Within GGA-PBE, Hf2VN3 [I4/mmm] is found to have a calculated energy gap of 0.0 eV.